First-principles data

* C-type Y<sub>2</sub>O<sub>3</sub>, Ge–Ge defect pair (Ge<sub>Y</sub>–Ge<sub>Y</sub>), q = -1, S = 1/2, 6-fold and 6-fold coordinated Y sites with mean O–Y distances of 2.28 and 2.28 Å, approximate C1 symmetry: r²SCAN on HSE06 geometries (remark: this charge is never the stable one) total net spin on germanium atoms 0.49 electrons, total net spin on oxygen atoms 0.49 electrons, total net spin on yttrium atoms 0.02 electrons
* alpha-quartz GeO2 (P3121), interstitial H next to interstitial H, charge +1, spin 1/2, about C1 symmetry: r²SCAN on HSE06 geometries (remark: this charge is never the stable one) total net spin on germanium atoms 0.49 electrons, total net spin on hydrogen atoms 0.02 electrons, total net spin on oxygen atoms 0.49 electrons